Computed values

Crystal	Case	Method	Remark	Mean reaction energy (from zero up to this coverage) [eV]	Mean reaction energy (from 11.2 per nm² up to this coverage) [eV]
initially bare Cu(110), after adsorbing 16.7 F per nm²	reaction 1/2 F2(g) → F(surface), 0.72 nm² cell	RPBE//r²SCAN+rVV10	r2SCAN+rVV10 missed its lab check; a rebuilt layer, which a real surface needn't reach	-2.34	-2.07